Simulation summary

Formula & Symmetry & System & Functional & Remark & Result \\
\hline
interstitial H atom in a stack of amorphous HfO$_2$ between two W(110) electrodes, with 6.2 excess O atoms per nm² & - & distance to the outermost electrode plane 1.2 Å, interface 1, sheet density 8.8×10¹³ cm⁻² & LAK & one site in one model; not checked against measurements & ΔE$_f$ at the gate-electrode Fermi level, H$_2$ molecules as reference -0.50 eV \\
Si2N2O & Cmc21 & Fe on Si's site, charge -1, spin 5/2, about C1 symmetry, nucleus: Si with 1 O at 1.63 Å and 3 N at 1.67 to 1.74 Å, 2.99 Å from the atom with the most spin & hybrid DFT (HSE06) & - & integrated spin magnetization in the atom's Voronoi volume 0.015 electrons; N$_s$↑ − N$_s$↓ in the atom's PAW sphere 0.002 electrons; l = 1 component of the spin population in the atom's PAW sphere 0.004 electrons; d-orbital spin population in the atom's PAW sphere 0.006 electrons \\